Simulation summary

Nb2MoWSe8 (Pm)
functional: optB88-vdW
computed bandgap: 0.00 eV

Ag₄GeSb₃Te₈ (R-3m), substitutional P on the Te site (P_Te) (next to 3 Ag and 3 Sb), 1/16 substitution
functional: r2SCAN
substitutional energy: 0.70 eV